DFT results

DFT-r2SCAN predicts that Si<sub>2</sub>AsNO (space group P2<sub>1</sub>) has an effective mass of electrons of 0.63 m_0.
TASK predicts that the (001) surface of YScN2 (space group I41/amd) (11.6 Å film) has a calculated bandgap of 0.96 eV.
HSE12 gives the (110) MnCo<sub>4</sub> surface (space group I4/m) (3.9-Å-thick slab) (remark: doubtful: it includes the strain energy of another functional's geometry) a surface energy σ of 1.86 J m-2.
r²SCAN+D3(BJ)-ATM predicts that the (001) surface of YCuS2 (space group P212121) (6.2 Å film) has an E<sub>vac</sub> − E<sub>CBM</sub> of 3.90 eV.
N12 gives Mg3Cd3Hg9PTe14 (space group Cm) a calculated energy of the lowest unoccupied state relative to the highest occupied state of 0.000 eV.
DFT-HSE06 gives the (010) ZnVO<sub>3</sub> surface (space group Cmcm) (15.2-Å-thick slab) a maximum spin magnetic moment on a single atom of 0.788 μB.
optB86b-vdW gives a neutral native I interstitial (I<sub>i</sub>) in KNa<sub>2</sub>AcI<sub>6</sub> (space group R3) (supercell of 30 atoms) a net spin magnetic moment per cell of 1 μB and a maximum spin magnetic moment on a single atom of 0.282 μB.
DFT-PBEsol gives a neutral Cl vacancy in a sheet of AgBrCl (36-atom cell, from the pure elements) a formation energy of 0.82 eV.